| Formula | Space group | System | Functional | Remark | Result |
|---|---|---|---|---|---|
| CuInP2S6-type monolayer of CuInP2S6 at the transition state of uniform reversal with its dipole like the polar form's | - | the polar form is taken with its dipole pointing up, in an applied vertical field D/ε0, positive upward, atoms held fixed | DFT (LDA) | not checked against measurements | energy relative to its polar form at 2 V/nm 228.39 meV per 10-atom cell |
| C | Fd-3m | interstitial C, in its lowest form at each charge | hybrid DFT (HSE06) | - | min eig(Pij), elastic dipole tensor, q = +1, EF − E_VBM = 0 (positive for expansion) 10.0 eV; intermediate principal component of the defect elastic dipole in charge state +1, Fermi energy at the valence-band maximum, positive for a defect that expands the host 26.0 eV; largest eigenvalue of the defect force-dipole tensor at charge +1, with the Fermi level at the valence band edge (positive when the defect expands the lattice) 54.7 eV |
| amorphous In-Ga-O with In:Ga = 1:2 | - | O atom (bonded to 2 In and 1 Ga; 3.06 Å from the defect) at interstitial H (charge -1; as H on metal; nearest metals Ga at 1.5 Å, Ga at 2.2 Å, Ga at 2.8 Å, Ga at 3.1 Å and Ga at 3.7 Å) | LAK on r²SCAN geometries | such values missed their lab check; a learned potential made the glass; usually not the lowest form at this charge; includes a lasting rearrangement of the glass | ¹⁷O quadrupolar coupling constant C_Q 4.95 MHz |
| the reaction RhF* → Rh* + F* on Rh(111) precovered with 23.8 B per nm² | - | 1.01 nm² cell | harmonic transition-state theory on RPBE//rev-vdW-DF2 | the surface itself rearranges; the layer rearranges into a lower form than its reference; an adsorbed state may be short-lived; the layer has a lower arrangement that the search missed; the saddle has no imaginary mode on a rigid slab; counts from the reactant's rearranged layer | log10 of the site-normalized backward rate constant in s⁻¹ at unit coverages, 300 °C -2.6 |
| β-Si₃N₄ | - | C-vacancy pair (C_Si–V_N), charge -1, on the N site with 3 Si at 1.73 to 1.74 Å, atom: C with 3 N at 1.55 to 1.56 Å, part of the defect | r²SCAN ΔSCF | such values missed their lab check | C 1s binding energy minus that of carbon substituting for silicon in charge state 0 -4.41 eV; initial-state contribution to the C 1s core-level shift relative to substitutional C on the Si site in charge state 0 -4.06 eV; final-state contribution to the C 1s core-level shift relative to C on the Si site in charge state 0 -0.35 eV |
| gas-phase formation of MoO₂FI and AlFI₂ from MoO₂F₂ and AlI₃ via ligand exchange | - | - | PW6B95-D3(BJ)//ωB97X-D3(BJ) | not checked against measurements | enthalpy of reaction at 298 K -33.8 kJ mol⁻¹ |
| low-density non-crystalline InGaZnO₄ (mass density 5.53 g/cm³) | - | O atom (bonded to 2 In and 1 Ga at 1.88 to 2.16 Å), undefected host, quenched structure no. 8 | DFT (r2SCAN) | such values missed their lab check; a learned potential made the glass | ¹⁷O quadrupolar coupling constant C_Q 6.87 MHz; EFG tensor asymmetry 0.10 |
| EtNH2 adsorbed on bare NiSi(010), in the setting Pnma, whose b is the shortest axis | - | molecular adsorption, coverage 0.89 nm⁻² | r²SCAN+rVV10 | the thin slab distorts; the surface is metastable, as it has a lower form | surface deformation energy 0.05 eV; adsorbate strain energy (distortion/interaction analysis) 0.06 eV; interaction energy between the deformed adsorbate and the deformed surface -1.85 eV; nonlocal vdW term of the adsorption energy -0.32 eV |
| low-cristobalite SiO₂ (101) facet terminated by single silanols at 4.9/nm² | - | N atom (in C16H41N4Nb; bonded to H, 2 C and Nb; donating an H bond to O; N-C 1.48 to 1.50 Å, N-Nb 2.29 Å) of reacted Nb(NtBu)(NEt2)3 (turned into C16H41N4Nb (with H2 from the slab, on O)), at a coverage of 0.61/nm² | HSE06 ΔSCF on r²SCAN+rVV10 geometries | not checked against measurements; other products may be lower | core-level N 1s binding-energy shift (relative to N bonded to 2 C and Nb in gaseous Nb(NtBu)(NEt2)3) 2.24 eV |
| monoclinic HfO2 | P21/c | N on O's site, on the O site with 3 Hf neighbours at a mean 2.08 Å, net spin 1 μB at charge +2 and 0 μB at charge +1, in a metastable form at charge +1 | hybrid DFT (HSE06) | it has rearranged away from the named sites; one charge is never the lowest (negative U); the host also self-traps holes; such energies were too low in their lab check | classical (Franck-Condon) emission energy for radiative hole capture at charge +1 0.35 eV; vertical absorption energy for exciting a valence band electron to the defect at charge +2 3.40 eV |
| ZnEt2 adsorbed on bare GaN(10-10) | - | coverage 0.55 per nm², reacted: split into ZnC2H5 (on N) and C2H5 (on Ga), 1 Zn-C bond opened | RPBE-D3//r²SCAN+rVV10 | not checked against measurements; other products may be lower | reactive chemisorption energy, gas-phase reference (negative = exothermic) -2.55 eV |
| O_i defect in amorphous In-Zn oxide, cation ratio In:Zn = 1:2 | - | at a site where it rests at charge 0 as a peroxide ion, with O bonded to In at 2.18 Å, In at 2.23 Å, In at 2.32 Å, and O bonded to Zn at 2.02 Å, Zn at 2.05 Å, Zn at 2.27 Å, Fermi level at the conduction band minimum, against ½O2 | HISS | a learned potential made the glass; not checked against measurements, and a related check on crystals missed; a single hole may be bound too weakly; one site in one model; includes a lasting rearrangement of the glass; a lower form of another sort isn't counted | formation energy in charge state -1 0.36 eV |
| Si | - | Te-O pair (Te_Si–Oᵢ), in the q = +2 charge state | DFT (r2SCAN) | such values missed their lab check; one k-point can split like atoms by about 0.3 eV; the frozen core may make Si's shifts 10 to 20% too large | Si 2p binding energy shift relative to defect-free bulk in the initial-state approximation (single atom 1.5 Å from the defect centre) 1.64 eV; Si 2p binding energy shift relative to defect-free bulk in the initial-state approximation (single atom 2.9 Å from the defect centre) 0.85 eV; initial-state chemical shift of the Si 2p binding energy with respect to the defect-free host, averaged over 2 atoms located 3.1 Å from the center of the defect 1.35 eV; initial-state chemical shift of the Si 2p binding energy with respect to the defect-free host, averaged over 2 atoms located 3.3 Å from the center of the defect 0.51 eV; initial-state chemical shift of the Si 2p binding energy with respect to the defect-free host, averaged over 2 atoms located 3.7 Å from the center of the defect 0.66 eV; initial-state Si 2p core-level binding energy shift relative to the pristine crystal, averaged over 2 atoms at 3.8 Å from the defect center (lower value of 2 inequivalent site types at that distance) 0.31 eV |
| a-InGaZnO (In:Ga:Zn = 1:3:2) | - | Ga atom (with a share of the trapped electrons; neighbours O at 1.83, 1.88 and 1.89 Å; nearest metal In at 2.57 Å; 2.67 Å from the defect) at an O vacancy holding one H (charge -1; as H on metal; the missing O was bonded to 2 Ga and 1 Zn; nearest metals Zn at 1.9 Å, Ga at 2.0 Å, Ga at 2.7 Å, Ga at 3.2 Å and In at 3.4 Å) | DFT (r2SCAN) | such values missed their lab check; a learned potential made the glass; metals trap two of the electrons, and in HSE06 such forms are almost never as stable as charge +1 | quadrupole interaction constant C_Q of the ⁷¹Ga nucleus -15.0 MHz; EFG tensor asymmetry 0.53 |
| wurtzite ZnO | P63mc | interstitial Al, with the pure elements as reservoirs | r²SCAN with HSE06 band edges | a lower state may be missing; an unsure finite-size correction; not checked against measurements | E_form (EF at midgap) -2.62 eV; defect charge state q (EF at midgap) 3 e |
| pseudomorphic platinum on aluminum (111) | - | 3-ML overlayer | r²SCAN+rVV10 | - | Φ 5.82 eV; shortest distance between the first layer and substrate Al atoms 2.53 angstrom; unsigned Hirshfeld spin moment per atom in the outermost layer 0.19 μB; surface-layer d-band centre with respect to the Fermi level -2.17 eV |
| ethylenediamine-promoted Si–O bond hydrolysis of the SiO₂ cluster model SiF₃-OSi(OH)₃ in water | - | associative attack at 1 molar etchant, with 3 more water molecules included explicitly | B3LYP-D4/C-PCM | this method missed its lab check | free-energy increase ΔG at 25 °C between the two states identified by ωB97M-V as setting the barrier 52.6 kJ mol⁻¹ |
| amorphous Ga2O3 | - | O atom (neighbours Ga at 1.77 Å (which has 4 O), Ga at 1.78 Å (3 O); 3.28 Å from the defect) at an O vacancy (charge +1; the missing O was bonded to 4 Ga; nearest metals Ga at 1.7 Å, Ga at 2.1 Å, Ga at 2.2 Å, Ga at 2.3 Å and Ga at 3.3 Å) | DFT (r2SCAN) | a learned potential made the glass; this form is never the stable one in HSE06 | atomic s spin population ρs in the PAW sphere 0.003 electrons; atomic p spin population (PAW sphere) 0.048 electrons |
| InP | - | H-H pair (Hᵢ–Hᵢ), charge-state-specific ground-state geometry | DFT (r2SCAN) | the pair may not be bound | min eig(Pij), elastic dipole tensor, q = +2, EF − E_VBM = 0 (positive for expansion) 10.3 eV; intermediate principal component of the defect elastic dipole in charge state +2, Fermi energy at the valence-band maximum, positive for a defect that expands the host 12.1 eV; largest eigenvalue of the defect force-dipole tensor at charge +2, with the Fermi level at the valence band edge (positive when the defect expands the lattice) 15.0 eV |
| bare ruthenium(0001) | - | tricarbonyl(trimethylenemethane)ruthenium adsorbed on a full inhibitor layer of benzaldehyde (bound by benzaldehyde → C7H5O* + ½ H2; 2.5 per nm²), in-plane cell area 1.57 nm² | r²SCAN+rVV10 | - | minimum distance between hydrogen atoms of the molecule and hydrogen atoms of the inhibitors 2.21 angstrom; z-position of the precursor Ru relative to the top heavy atom of the undisturbed layer 0.3 angstrom; sum of the Bader net atomic charges over the adsorbed molecule -0.01 e |
| adsorbed bismuth cluster of 2 atoms on clean AlN(10-10) | - | lowest-energy isomer identified, without surface reaction | rev-vdW-DF2 | the same calculation in r2SCAN+rVV10 missed its lab check | Eb/n relative to isolated adatoms (positive = attractive) 0.72 eV; E_(N−1) + E1 − EN (adsorbed clusters and isolated adatom) 1.44 eV; Eb/n relative to isolated gas-phase atoms (positive = bound) 2.91 eV |
| 4H-SiC(0001), with one H on each top Si atom | - | C atom (in CHF2; bonded to H and 2 F, and to Si of the surface) of reacted CF2 (turned into CHF2 (with H from the slab, on Si)), coverage 1.02 per nm² | r²SCAN ΔSCF on r²SCAN+rVV10 geometries | other products may be lower | EB(C 1s) (adsorbate-free surface E_vac = 0, calibrated to one experimental line) 293.44 eV; carbon 1s core-electron binding energy shift (ΔCEBE) from the same level in the substrate 5.47 eV; C 1s initial-state shift vs. the substrate line 3.96 eV; ΔBE_final(C 1s) vs. substrate peak 1.51 eV |
| the gas-phase ion-pair formation e⁻ + InF(NH2) → InF⁺ + NH2⁻ + e⁻ | - | - | PBE0-D3(BJ)//ωB97X-D3(BJ) | not checked against measurements | thermodynamic threshold energy at 0 K 10.20 eV |
| bare m-ZrO₂(-111) surface | - | reaction Zr* + CH3COOH(g) → Zr(CH3COO)* + H* (on O) at a top Zr atom (originally bonded to 6 O), 1.33 nm² slab cell | RPBE//r²SCAN+rVV10 | not checked against measurements | reaction energy of the ligand's uptake -1.44 eV |
| dissociative ionization of gaseous IrClBr into IrBr + Cl⁺ + 2 e⁻ by electron impact | - | - | ωB97M-V//ωB97X-D3(BJ) | not checked against measurements | thermodynamic threshold energy at 0 K 16.86 eV |
| RuCpEt(CO)2 adsorbed on bare Mo(110) | - | molecular adsorption, coverage 0.89 nm⁻² | rev-vdW-DF2 | the same calculation in r2SCAN+rVV10 missed its lab check | Ead (negative values indicate attraction to the surface) -3.88 eV |
| gaseous C2F5CN | - | name: pentafluoropropionitrile | CCSD(T)//ωB97X-D3(BJ) | not checked against measurements; DFT may falsely share the charge between the ion's pieces | adiabatic ionization energy (the cation is much stretched) 12.56 eV |
| conversion of HF + Ge(OH)₃(NHGe(OH)₃) to Ge(OH)₃(NH₂) + GeF(OH)₃ in water | - | un-ionized molecules at 1 M in pure water, without explicit solvation | ωB97M-V/SMD//B3LYP-D4 | checked against only a few measurements; the continuum hydrates HF too weakly | ΔrG(25 °C) -44.5 kJ mol⁻¹; ΔE_rxn (electronic) -29.2 kJ mol⁻¹ |
| clean TiN(100) versus amorphous SiO₂ with a surface OH density of 4.1 per nm² | - | initial uptake of bis(cyclopentadienyl)dihydridomolybdenum after the inhibitor acetylacetone (enol) (100 Pa; a full layer wherever it stays), P_prec = 10 Pa | transition-state theory on optB88-vdW//r²SCAN+rVV10 (no better than guessing on published processes) | r2SCAN+rVV10 missed its lab check on sticking probabilities; first steps on ideal surfaces, not a film's selectivity; one patch of a glass that a learned potential made; the limits are for a further step that takes 1 s or no time; the slab has a lower form; this approach missed its lab check on selectivity; uptake on SiO2 may be too high; uptake on TiN(100) may be too low | lower bound on log₁₀(r_TiN(100)/r_SiO₂) at 150 °C -60.3; lower bound on log₁₀(r_TiN(100)/r_SiO₂) at 250 °C -48.6; upper limit of log10 of the uptake rate on TiN(100) over that on SiO₂ at 150 °C -57.4; upper limit of log10 of the uptake rate on TiN(100) over that on SiO₂ at 250 °C -46.5 |
| wurtzite GaN co-doped with Be (16.7% of cation sites) and Si (16.7% of cation sites) | - | 0 GPa, Ga₃₂Be₈Si₈N₄₈ quasirandom supercell, single configuration | DFT (LDA) | not checked against measurements | kt² 1.3 % |
| NH₂⁻ + SiH₂(NH₂) fragmentation channel in DEA to gaseous SiH₂(NH₂)₂ | - | - | ωB97M-V//ωB97X-D3(BJ) | not checked against measurements | thermodynamic threshold energy at 0 K 3.93 eV |
| one Pt atom on free-standing monolayer 1H-WSe2 with two Se vacancies, one in each face and as close as they can be | - | where it lands, in a periodic sheet of 79 atoms | r²SCAN+rVV10 | - | highest occupied eigenvalue aligned to the electrostatic vacuum potential on the atom's side -5.27 eV; bottom empty electronic level, measured from the vacuum level on the side where the atom sits -3.93 eV |